First-principles data

V2Cu3Sb4 in P63/mmc by r²SCAN -> largest site-resolved magnetic moment 1.38 μ_B, saturation magnetisation μ_0M_s 0.00 T, abs(P(EF)) 0.00 %, energetic preference for ferromagnetism over the lowest-lying alternative ordering -56 meV per magnetic atom
HfNb2C2 in R-3m, no. 166 by r²SCAN -> elastic shear modulus 139 GPa, Young's modulus of elasticity 349 GPa
RaMn2Sb2 in P-3m1, no. 164 by r²SCAN -> bulk modulus B0 41 GPa
Ni4Al in I4/m, no. 87 by PBEsol+DMFT at 600 K with a fixed double counting -> proportion of states on the magnetic ions at the poorer edge of the DMFT band gap, defined as 0 if the gap is absent or set by a broad band 0.00 %
eta-TiNi3 in P63/mmc by r²SCAN -> net magnetic moment μ 0.00 μB/atom
CsCl-type YSb in Pm-3m, no. 221 by r²SCAN -> formation energy from the elements -0.95 eV atom⁻¹; vs lab value: YSb (NaCl type, Fm-3m): formation enthalpy -50 kcal/mol
Na2LiAlF6 in P2_1/c, no. 14 by diffusion Monte Carlo on cohesion (with LDA's fixed nodes, against r2SCAN) -> ΔE_coh (DMC − DFT) 0.06 eV atom⁻¹
NbO in Pm-3m, no. 221 by linear response in r2SCAN -> r2SCAN electron-phonon coupling strength 0.52